DFT results

one-shot HSE06 on r2SCAN+rVV10 orbitals and geometries gives a T-phase (P42/nmc) HfO2 (001) film with 4 layers of metal ions and vacuum on both sides (indexed using lattice constants 3.6 × 3.6 × 5.2 Å, uncoated, variable-cell relaxation in plane, as-cut area basis) (remark: not checked against measurements; the film left that phase as it relaxed, and what it became depends on the search; the k-mesh can miss a band edge) an ionisation energy (mean of both faces) of 9.36 eV, an electron affinity (mean of both faces) of 3.27 eV and a calculated band gap (counting any surface states) of 6.09 eV.